DFT results

- amorphous In-Ga-O with In:Ga = 2:1, H atom (neighbours Ga at 1.83 Å (which has 4 O), In at 2.03 Å (4 O), In at 2.43 Å (5 O); nearest O at 2.47 and 2.56 Å) at an O vacancy holding one H (charge 0; as H on metal; the missing O was bonded to 2 In and 1 Ga; nearest metals Ga at 1.9 Å, In at 2.2 Å, In at 2.3 Å, In at 3.4 Å and In at 3.5 Å): r2SCAN meta-GGA (remark: not checked against measurements; a learned potential made the glass; this form is never the stable one in HSE06) isotropic hyperfine constant A_iso of ¹H 25.4 MHz, smallest-magnitude principal value of the ¹H hyperfine tensor 22.8 MHz, middle eigenvalue of the ¹H hyperfine matrix (ordered by magnitude) 23.5 MHz, largest-magnitude principal value of the ¹H hyperfine tensor 30.0 MHz
- bare α-Al2O3(0001), ligand transfer O* + SiF4 → O-SiF3* + F*, which hands F to a top Al atom (originally bonded to 3 O), 1.37 nm² cell: transition-state theory on HSE06-D3(BJ)//r2SCAN+rVV10 (remark: not checked against measurements; the saddle may be that of another motion) log10 of the rate constant (s⁻¹) from the adsorbed state at 150 °C 7.8, log10 of the rate constant (s⁻¹) from the adsorbed state at 250 °C 8.8, log10 of the rate constant (s⁻¹) from the adsorbed state at 350 °C 9.4
- low-density a-InGaZnO4 model with ρ = 4.75 g·cm⁻³, O atom (bonded to 2 In and 1 Ga; to 2 In, 1 Ga and 1 Zn without the defect; 3.16 Å from the defect) at an O vacancy holding two H (charge +2; as one H on metal and a hydroxyl; the missing O was bonded to 1 In and 3 Zn; nearest metals Zn at 1.9 Å, In at 1.9 Å, Zn at 2.0 Å, Zn at 3.1 Å and Zn at 3.2 Å): LAK on r2SCAN geometries (remark: such values missed their lab check; a learned potential made the glass) ¹⁷O quadrupolar coupling constant C_Q 4.52 MHz
- elementary step CH2C(O)CHNCHO* + * → OCHNCHCO* + CH2* on Cu(111): harmonic transition-state theory on rev-vdW-DF2 (remark: this method missed its lab check on barriers) log₁₀ of the forward rate constant kf (s⁻¹) at 200 °C -0.5, log₁₀ of the forward rate constant kf (s⁻¹) at 300 °C 2.0, log₁₀ of the forward rate constant kf (s⁻¹) at 400 °C 3.7, log10 of the backward rate constant in site⁻¹ s⁻¹ at 300 °C and unit coverages 12.1
- amorphous indium gallium zinc oxide with an atomic ratio of In:Ga:Zn = 4:1:1, In atom (bonded to 6 O; 3.93 Å from the defect) at an O vacancy (charge +2; the missing O was bonded to 4 In; nearest metals In at 2.3 Å, In at 2.3 Å, In at 2.5 Å, In at 2.6 Å and Ga at 3.7 Å): HSE06 on r2SCAN geometries (remark: such values missed their lab check, which had only other elements; a learned potential made the glass) C_Q (e²qQ/h) of ¹¹⁵In 304 MHz
- silicon (100) surface, 2×1 dimer reconstruction, with one chlorine atom on each dimer atom, Si2H6 adsorbed, 1.18 nm² cell: r2SCAN+rVV10 (remark: a lower, reacted state exists) minimum Si(molecule)–Cl(surface) distance 3.67 Å
- amorphous SiO2 with a surface OH density of 4.1 nm⁻², band of the Si-O stretch of OH bonded to Si (mixed with the motion of the slab's own bonds; 3 modes per cell), 1.5 nm² cell: r2SCAN+rVV10 (remark: such values missed their lab check in r2SCAN+rVV10; one small patch, and a learned potential made the glass) harmonic wavenumber of the lowest mode in the band 926 cm-1, harmonic wave number of the uppermost mode in the band 962 cm-1, harmonic wavenumber ν̃ probed by a surface-normal electric field 949 cm-1, infrared absorption wavenumber (harmonic approx., in-plane field) 929 cm-1
- the gas-phase dissociative electron attachment e⁻ + SnFCl → SnCl + F⁻: ωB97M-V//ωB97X-D3(BJ) (remark: not checked against measurements) 0 K thermochemical limit for the reaction 1.74 eV
- the aqueous equilibrium [Ni(CH2N5)(H2O)5]⁺ + CH2N5⁻ ⇌ [Ni(CH2N5)2(H2O)4] + H2O, ligand, in any protonation state: 5-aminotetrazolate: r2SCAN-D4/SMD//B3LYP-D4 with no outer waters (remark: the same calculation in ωB97M-V/SMD missed its lab check; the method's mean absolute error on like measurements is 8.8 log units) log K for binding at 25 °C 7.2
- P-doped silica glass (PSG, atomic P/Si = 1/8, Si32P4O74 supercell), reaction Si-O + H2 → Si-H + H-O of one molecule with one Si-O bond, at one 1.62 Å bond picked as typical, with the attacked Si bonded to 4 O, and the leaving O to 2 Si at an angle of 148° to the bond: r2SCAN on r2SCAN+rVV10 geometries (remark: not checked against measurements; the glass is a bond-switching model) pre-reactive complex energy relative to the separated reactants (free molecule and empty glass) 0.17 eV
- clean Mo(110), reaction BuNH2 → C4H10N* + H* (by C-H scission; BuNH2 = butylamine), 1.12 nm² cell, gas at 10 Pa: transition-state theory on optB88-vdW//r2SCAN+rVV10 (remark: r2SCAN+rVV10 missed its lab check on sticking probabilities) Arrhenius activation energy Ea with the adsorbed state as initial state, T = 250 °C 0.55 eV, decadic logarithm of the rate coefficient in s⁻¹ for reaction out of the adsorbed state at 250 °C 7.1, decadic logarithm of the reverse reaction rate constant, k in s⁻¹, at 250 °C 4.5, log10 of the reactive uptake coefficient at 250 °C 0.0
- the reaction MoO(OH)* → MoO* + OH* on Si-terminated tetragonal MoSi2(112): harmonic transition-state theory on r2SCAN+rVV10//rev-vdW-DF2 (remark: the same calculation in rev-vdW-DF2 missed its lab check on barriers) log₁₀ of the forward rate constant kf (s⁻¹) at 200 °C 2.1, log₁₀ of the forward rate constant kf (s⁻¹) at 300 °C 3.8, log₁₀ of the forward rate constant kf (s⁻¹) at 400 °C 5.0, log10 of the backward rate constant in site⁻¹ s⁻¹ at 300 °C and unit coverages 1.3
- clean Si(001)-2×1 terminated by a monolayer of As, reaction Al (adatom) + As (top layer) → Al (top layer) + As (adatom) (an adatom's exchange into the top layer), 2.36 nm² cell: r2SCAN+rVV10 (remark: not checked against measurements) net energy change on reaction, ΔE 0.46 eV
- SiHF2* decomposition to SiF2* + H* on the Si termination of C49-TiSi2(021) in the a < c < b cell setting: rev-vdW-DF2 (remark: not checked against measurements) reaction energy with each species adsorbed separately -0.23 eV
- SiHI3 adsorbed on Si-terminated CoSi2(111): rev-vdW-DF2 iodine–silicon bond length in the adsorbate 2.46 Å, silicon–hydrogen bond length in the adsorbate 1.49 Å
- gaseous Mo(CO)(PF3)⁻, doublet, anion of: carbonyl(trifluorophosphine)molybdenum: PBE0-D3(BJ)//ωB97X-D3(BJ) change in electronic energy from doublet to quartet 0.21 eV
- amorphous indium gallium zinc oxide with an atomic ratio of In:Ga:Zn = 2:1:2, O atom (of a hydroxyl; neighbours In at 2.16 Å (which has 6 O), In at 2.31 Å (6 O); H at 0.969 Å; 0.97 Å from the defect) at interstitial H (charge +1; as a hydroxyl; nearest metals In at 2.6 Å, In at 2.7 Å, Zn at 2.7 Å, Zn at 2.8 Å and Zn at 3.0 Å): LAK on r2SCAN geometries (remark: such values missed their lab check; a learned potential made the glass) ¹⁷O quadrupolar coupling constant C_Q -6.98 MHz, quadrupolar asymmetry 0.16
- gas-phase reaction TiCp2Et2 → TiCp2HEt + C2H4: ωB97M(2)//PBE0-D3(BJ) (remark: not checked against measurements) reaction enthalpy at 298 K 95.9 kJ mol⁻¹
- Pca21-phase ZrO2 in which Ce fills adjacent cation planes normal to a in turn, on 12.5% of the cation sites, stress-free, Zr28Ce4O64 cell, uniform polarization reversal with oxygen crossing the cation planes, through Pbcm: DFT (PBEsol) (remark: not checked against measurements) polarization reversal barrier 130.8 meV per formula unit, energy difference between the reversed and initial states at fixed dopant positions 0.0 meV per formula unit, spontaneous polarisation along c, taken as half the switched charge 68.7 μC/cm2
- zincblende indium(III) phosphide, potassium interstitial, in the growth that favours it most, with chemical potentials relative to the elements of -0.86 eV for K: r2SCAN+rVV10 with HSE06 band edges (remark: a lower state may be missing; not checked against measurements) E_form at the VBM (q = +1) 1.52 eV, formation energy with the Fermi level at midgap 2.23 eV
- Mn5Si3-type pentatitanium trisilicide: r2SCAN + SOC (remark: not checked against measurements) product of bulk resistivity and electron mean free path for current along a, with constant mean free path 26.9 ×10⁻¹⁶ Ω m², ρ₀λ product along c (constant mean free path approximation) 16.3 ×10⁻¹⁶ Ω m², direction-averaged ρ₀λ product (constant mean free path approximation) 22.1 ×10⁻¹⁶ Ω m²
- one gold atom on an unsupported, defect-free monolayer of 1H-TaS2, at the transition state for passing through: rev-vdW-DF2 distance from the sheet's mid-plane 0.71 Å, Bader effective charge of Au, positive for electron loss -0.12 e, local magnetic moment on the Au atom from Hirshfeld partitioning 0.00 Bohr magnetons, net magnetic moment (spin) 0 Bohr magnetons, distance of closest approach between Au and S atoms 2.35 Å, distance of closest approach between Au and Ta atoms 2.76 Å
- monoclinic Al8Mo3 in C2/m, Mo_Al–V_Al defect complex, cell with β = 101°: r2SCAN meta-GGA (remark: this method missed its lab check on diffusion in compounds; a lower path may exist; uses lower magnetic states in which it wasn't relaxed; the path runs obliquely to this direction) c-axis migration barrier 2.60 eV, defect formation energy plus migration barrier along the c axis, stoichiometric crystal at 300 °C 5.28 eV, migration energy along c, referenced to the lowest-energy metastable state on the migration path 2.09 eV
- amorphous In-Zn-O with In:Zn = 1:1, O atom (bonded to 4 In and 1 Zn at 2.00 to 2.62 Å), defect-free, quenched sample 3: HSE06 on r2SCAN geometries (remark: such values missed their lab check; a learned potential made the glass) ¹⁷O quadrupolar coupling constant C_Q 3.55 MHz
- BHN(C(CH3)(NCH3))(CH3)* → BN(C(CH3)(NCH3))(CH3)* + H* on the Ir(111) surface: harmonic transition-state theory on rev-vdW-DF2 (remark: this method missed its lab check on barriers) log₁₀ of the forward rate constant kf (s⁻¹) at 200 °C 13.0, log₁₀ of the forward rate constant kf (s⁻¹) at 300 °C 13.1, log₁₀ of the forward rate constant kf (s⁻¹) at 400 °C 13.1, log10 of the backward rate constant in site⁻¹ s⁻¹ at 300 °C and unit coverages 6.7
- single Sn atom on suspended single-layer 1T-TiS2 with one V_S in the top face: rev-vdW-DF2 on r2SCAN+rVV10 geometries (remark: the same calculation in r2SCAN+rVV10 missed its lab check) maximum binding energy over all sites, relative to the free atom (positive = bound) 3.32 eV, ETS (through-sheet penetration, free atom = 0) -0.08 eV, energy of the most strongly bound site measured from the adatom state on the pristine sheet 0.21 eV, energy relative to an adatom on the pristine sheet at the transition state for passing through 3.44 eV
- orthorhombic Hf0.5Zr0.5O2 MIM structure (W(001) electrodes, O excess of 6.0 atoms/nm²), added Cl atom (bonded to 2 W at 2.44 to 2.50 Å and 1 Zr at 2.49 Å; 1.5 Å into the orthorhombic Hf0.5Zr0.5O2 from the electrode's outer plane that the polarization points towards) at Cl on O's site (1.5 Å into the orthorhombic Hf0.5Zr0.5O2 from the electrode's outer plane that the polarization points towards) in a stack: r2SCAN ΔSCF (remark: atoms' shifts narrowly missed their lab check; one small model of the interface; the stack has a lower, rebuilt form; includes a wider rearrangement of the stack; the oxide's binding energies are probably too high) XPS binding energy of Cl 2p3/2 with respect to the Fermi level, calibrated to a single experimental line 199.64 eV
- gaseous SiHMe2Cl, name: chlorodimethylsilane: binary-encounter-Bethe (BEB) theory on Hartree-Fock orbitals with an ωB97M-V threshold (remark: not checked against measurements) total electron ionization (EI) cross-section maximum 12.4 Å², electron energy at the ionization cross section maximum 70 eV
- hydroxylated m-HfO2(-111) with terminal and bridging OH coverages of 2.3 and 2.3 nm⁻², F atom (in C5HF6O2; bonded to C; one of 6 alike) of reacted hexafluoroacetylacetone (enol) (split into C5HF6O2 (on Hf) and H (on O)), coverage 0.76 per nm²: HSE06 ΔSCF on r2SCAN+rVV10 geometries (remark: its lab check passed, but had no case like this; other products may be lower) EB(F 1s) (adsorbate-free surface E_vac = 0, calibrated to one experimental line) 693.58 eV
- fourth transition state in the aqueous cleavage of the Zr-O bond of ZrF3-OZr(OH)3 (a cluster model of ZrO2) by H3PO4, 3 further explicit waters, etchant at 1 mol/L, a path on which the metal first binds the new group; at this point: Zr-O breaks: B3LYP-D4/C-PCM length of the Zr–O bond to the leaving group 3.353 Å, magnitude of the unstable-mode frequency 70 cm-1
- orthorhombic V2B3 in Cmcm, r2SCAN structure, axes c < a < b: HSE06 hybrid DFT vF (Fermi-surface average) 5.26 ×10⁵ m/s
- RuAl(110) slab with one Ge atom substituted at the Al site 2.1 Å below its Al/Ru-terminated surface: rev-vdW-DF2 height of the germanium atom over the uppermost atoms of the pristine surface -2.12 Å, shift of Ge from its lattice site 0.00 Å, d_min(Ge–Ru) 2.54 Å, d_min(Ge–Al) 3.02 Å, AIM atomic charge q_Ge 0.30 e, maximum host-atom displacement Δr_max 0.06 Å